DFT results

Q: What does r2SCAN+D3(BJ)-ATM give for InZr<sub>3</sub>(10-10) [P6<sub>3</sub>/mmc, #194] (thickness t = 10.8 Å)?
A: The surface energy is 2.0 J/m².

Q: What does vdW-DF3-opt1 give for Ag substituting for Ta in Ta2AlC MAX phase [P63/mmc] (1 in 16) (remark: doubtful: it includes the strain energy of another functional's geometry)?
A: The substitution energy is 3.2 eV.

Task: estimate the r2SCAN meta-GGA result for AlMo(1 1 0) [Fd-3m, #227] (thickness t = 4.4 Å).
Answer: work function 4.5 eV

Task: estimate the DFT-LDA result for IrLu<sub>4</sub>La<sub>2</sub>Te<sub>2</sub> [Amm2, #38] (remark: doubtful: it includes the strain energy of another functional's geometry).
Answer: energy of formation -0.7 eV per atom